compound, case, method, remark, computed gap of the cell at Γ (before the molecule comes) [eV], "computed gap of the cell at Γ (with the molecule beside it, before it reacts) [eV]", computed gap of the cell at Γ (at the transition state) [eV], computed gap of the cell at Γ (in the product) [eV]
non-crystalline GeSe, "reaction Ge-Ge + CH3OH → Ge-OCH3 + H-Ge of one molecule with one Ge-Ge bond, selected typical bond: 2.72 Å, target Ge coordination: 2 Se and 1 Ge, leaving Ge coordination: 2 Se and 2 Ge, angles to the bond at the leaving atom: 114°, 115°, 127°", PBE0-D3(BJ) on r2SCAN+rVV10 geometries, a learned potential made the glass, 1.99, 2.07, 2.08, 2.16